First-principles data

| Compound | Symmetry | Method | Modulus of rigidity [GPa] | Tensile modulus [GPa] |
|---|---|---|---|---|
| zircon VGdO4 | - | r²SCAN | 49 | 130 |
| WMn3Al4Si4 | P4/mmm | r²SCAN | 138 | 324 |
| Ca2CoPd2Si | C2/m | PBEsol | 49 | 127 |
| BeSiO3 | C2/m | r²SCAN | 160 | 389 |
| HgZnSe2 | I-42d | r²SCAN | 21 | 56 |
| α-Cr2SrO4 | - | r²SCAN+U | 63 | 164 |
| SnZn2Co | P4_2/mnm, no. 136 | PBEsol | 50 | 129 |
| GeSbSe | Pnna, no. 52 | r²SCAN+rVV10 | 12 | 31 |
| AuCuPd4Ni2 | P4/mmm, no. 123 | r²SCAN | 53 | 146 |
| AuMoGeP3 | R3m, no. 160 | r²SCAN+rVV10 | 46 | 122 |
| Ga2CrV4Ti | P4_2/mcm, no. 132 | r²SCAN | 76 | 189 |
| Mn3Mo4Ti | R-3m, no. 166 | r²SCAN | 69 | 179 |